At the v2-sregTM level, a (010) thin film of AgCaGe₂ (~8 Å thick, indexed on the ordered crystal's axes, outermost Ag replaced by Au) shows a work function of 4.08 eV.

According to optB88-vdW, the (010) surface of Ca2AuGe2 (space group C2/m) (4.4 Å film) has a work function of 3.21 eV.

At the DFT-r2SCAN level, Al₂Co₃Mo (110) (space group P4/mmm) (d_slab = 9.7 Å) shows a work function of 4.72 eV.

At the DFT-r2SCAN level, Zn₅ScMg₄ (110) (space group P4/mmm) (d_slab = 4.6 Å) (remark: doubtful: the cells may differ in a second way, such as a distortion that only some of them made, so their differences needn't come from the stated change) shows a work function of 3.63 eV.

At the DFT-PBEsol level, Al₅In (110) (space group P4/mmm) (d_slab = 4.2 Å) shows a work function of 4.34 eV.

According to DFT-r2SCAN, the (100) surface of SrCa2Cu9 (space group C2/m) (8.4 Å film) has a work function of 3.25 eV.

At the DFT (LDA) level, Sc₆S₅ (110) (space group C2/m) (d_slab = 5.2 Å) shows a work function of 3.04 eV.

At the MS0 level, a (0001) thin film of Mo₂Ti₃ (thickness ≈ 9 Å, indexed as {111} in the underlying cubic cell, Nb substituted for the outermost Ti) shows a work function of 3.71 eV.

According to DFT (LDA), the (100) surface of In8Al (space group I4/mmm) (15.2 Å film) has a work function of 4.00 eV.

According to DFT-HSE06, the (11-20) surface of Mg4IrPtAl2 (space group P-6m2) (4.3 Å film) has a work function of 3.65 eV.

At the DFT-PBEsol level, Sn₂Zn₂LaMg₂ (112̄0) (space group R3̄m) (d_slab = 11.7 Å) shows a work function of 3.77 eV.

At the TASK level, AuGeP₂ (110) (space group I4̄2d) (d_slab = 3.9 Å) shows a work function of 5.18 eV.

At the MS-PBEl level, a (0001) thin film of Sn₂Sc₆O (roughly 10 angstroms thick, using the ordered phase's crystallographic axes) shows a work function of 3.78 eV.

At the DFT-PBEsol level, NbSrO₃ (112̄0) (space group R3̄c) (d_slab = 5.7 Å) shows a work function of 2.94 eV.

According to DFT-r2SCAN, a (110) thin film of GaAgScLa (around 13 angstroms thick, outermost gallium swapped out for indium) has a work function of 3.22 eV.

At the r²SCAN+SOC level, the (110) surface of Pd8Al2Sb (space group C2/m) (11.6 Å film) shows a work function of 4.46 eV.

According to DFT-PBEsol, the (010) surface of La2Sb (space group Pnma) (10.1 Å film) has a work function of 3.10 eV.

According to DFT-r2SCAN, Ga₄V₂Zr (101) (space group I4/mmm) (d_slab = 12.0 Å) has a work function of 4.67 eV.

According to DFT-r2SCAN, Cu₂NiSr (112̄0) (space group R3m) (d_slab = 8.2 Å) has a work function of 3.35 eV.

According to DFT-PBEsol, Mo₆Nb (101̄0) (space group R3̄) (d_slab = 6.8 Å) has a work function of 4.45 eV.

At the r²SCAN+D3(BJ)-ATM level, the (001) surface of Ti3B3N (space group Cmcm) (7.5 Å film) shows a work function of 3.85 eV.

According to HISS, PtTe₅ (100) (space group P2/m) (d_slab = 5.1 Å) has a work function of 5.41 eV.

According to MS0, the (100) surface of LaIrGe2Si (space group I4mm) (8.8 Å film) has a work function of 4.17 eV.

At the DFT-PBEsol level, the (101) surface of CaCo2As2 (space group I4/mmm) (3.7 Å film) shows a work function of 4.47 eV.